The Mo_Mg defect (site 2 of 3) in wadsleyite (magnesium orthosilicate) (space group Imma) (1 in 16) was studied in HSE06 hybrid DFT, where its a equals 5.761 Å, its b-axis lattice constant equals 11.41 Å, its lattice parameter c equals 8.278 Å, its average distance from the dopant site to its 6 nearest neighbors equals 2.177 Å and its relative variation of the volume per atom equals 1.128 %.